First-principles data

1. Y₂NiAl₈ in P4/mmm: DFT-r2SCAN nearest neighbours (Ni–Al) 2.48 Å, nearest neighbours (Al–Al) 2.61 Å, nearest neighbours (Y–Al) 2.97 Å